Computed values

At the dielectric-dependent range-separated hybrid r2SCAN level, substitutional defect As_Se in an unsupported 1T-PtSe₂ sheet one monolayer thick shows a highest stable charge of 1 e and a lowest stable charge of -1 e. According to DFT-PBEsol, CdHf₂ [I4/mmm] (r2SCAN-relaxed structure) has a product ρλ of resistivity and mean free path (constant mean free path, along a) of 14.0 ×10⁻¹⁶ Ω m², a product ρλ of resistivity and mean free path (constant mean free path, along c) of 21.9 ×10⁻¹⁶ Ω m² and a product ρλ of resistivity and mean free path (constant mean free path, from the conductivity's mean over directions) of 16.0 ×10⁻¹⁶ Ω m². According to transition-state theory on RPBE//r2SCAN+rVV10, the reaction O-H* + AlEt3 → O-AlEt2* + C2H6 (first ligand exchange) on a-HfO₂ with 6.7 OH/nm² (1.19 nm² supercell) (remark: r2SCAN+rVV10 missed its lab check on barriers; one patch of a glass that a learned potential made) has a log10 of the rate constant of crossing the barrier in s⁻¹ (from the adsorbed state, 100 °C) of 10.6, a log10 of the rate constant of crossing the barrier in s⁻¹ (from the adsorbed state, 200 °C) of 10.9, a log10 of the rate constant of crossing the barrier in s⁻¹ (from the adsorbed state, 300 °C) of 11.1 and a log10 of the rate constant of crossing the barrier in s⁻¹ (from the adsorbed state, 400 °C) of 11.2. At the transition-state theory on r2SCAN+rVV10 level, the reaction PH2* → PH* + H* (decomposition of an adsorbed fragment; the group's H moves to a surface Ge atom that is three or more bonds from its site, and its P atom bonds to a surface Sn atom that is bonded to its site) at the two atoms of one dimer (Ge-PH2 and Sn-H) on otherwise adsorbate-free Ge(001)-(2×1) (2.56 nm² supercell) (remark: this method missed its lab check on barriers) shows a log10 of the rate constant of crossing the barrier in s⁻¹ (300 °C) of -7.3, a log10 of the rate constant of crossing the barrier in s⁻¹ (400 °C) of -4.4 and a log10 of the rate constant of crossing the barrier in s⁻¹ (500 °C) of -2.1. At the r2SCAN+rVV10 level, the reaction WCl5 → WCl4* + Cl* (dissociative adsorption) on bare Ru(0001) facet (1.01 nm² supercell) shows a W-Cl distance at the transition state (a bond that the reaction breaks) of 3.12 Å and a lower bound on the transition state's imaginary frequency of 119 cm-1. According to HSE06 on r2SCAN geometries, an In atom (bonded to 5 O at 2.11 to 2.33 Å) in amorphous oxide with a metal composition of In:Ga:Zn = 2:1:2 (pristine, quenched model 1) (remark: such values missed their lab check, which had only other elements; a learned potential made the glass) has a quadrupole coupling C_Q of ¹¹⁵In of 171 MHz. According to PBEsol + Boltzmann transport with a constant mean free path, C40 vanadium disilicide [P6₂22] (r2SCAN-relaxed structure) (remark: the same calculation in r2SCAN missed its lab check) has an ordinary weak-field Hall coefficient at 295 K (negative if electron-like) (field along a) of -1.79 ×10⁻¹⁰ m³/C, an ordinary weak-field Hall coefficient at 295 K (negative if electron-like) (field along c) of -0.399 ×10⁻¹⁰ m³/C and an ordinary weak-field Hall coefficient at 295 K (negative if electron-like) (averaged over directions) of -1.33 ×10⁻¹⁰ m³/C. At the LAK on r2SCAN geometries level, an O atom (bonded to 1 Ga and 2 Zn at 1.78 to 2.02 Å) in low-density non-crystalline InGaZnO₄ (mass density 5.24 g/cm³) (pristine, quenched model 8) (remark: such values missed their lab check; a learned potential made the glass) shows a quadrupole coupling C_Q of ¹⁷O of 3.64 MHz. At the ωB97M-V//ωB97X-D3(BJ) level, gaseous VI3 (name: vanadium triiodide) (remark: not checked against measurements; unsure, as CCSD(T) disagrees) shows an adiabatic ionization energy of 8.79 eV and an adiabatic electron affinity of 3.66 eV. At the LDA + Landauer transport level, substitutional Mn on Ru sites at the Σ3 (112)[11̄0] STGB in CsCl-structured RuAl (segregant areal density 2.29 nm^-2) (remark: the same calculation in r2SCAN missed its lab check on pure metals' clean boundaries; what a magnetic solute adds depends strongly on the functional; may not be converged) shows a specific resistance of one spin channel alone (spin up) of 1.76 fΩ m² and a specific resistance of one spin channel alone (spin down) of 1.86 fΩ m². At the HSE06 ΔSCF on r2SCAN+rVV10 geometries level, a C atom (in C7H11NZr; bonded to H, 2 C and Zr; one of 5 alike) of the adsorbed product of the step O-H* + O-Zr(C5H5)(NMe2)2* → (O)2Zr(C5H5)(NMe2)* + HNMe2 (earlier: ZrCp(NMe2)3 binds at O-H and loses NMe2 as HNMe2) on a-SiO₂ (4.1 OH/nm²) (areal coverage of 0.69 per square nanometer) (remark: its lab check passed, but had no case like this; one small patch, and a learned potential made the glass; the surface is metastable, as it has a lower form; the product may have lower forms) shows a core-level C 1s binding energy (from the vacuum level of the adsorbate-free surface, calibrated to one measured line) of 290.79 eV. According to HSE06 + Boltzmann transport with a constant mean free path, Zr5Sb3As [P63/mcm] (r2SCAN structure) (remark: the same calculation in r2SCAN missed its lab check) has an apparent carrier density from the size of the mean Hall coefficient at 295 K of 2.96 ×10²² cm⁻³ and a Hall mobility at 295 K per nm of mean free path of 1.17 cm²/(V s).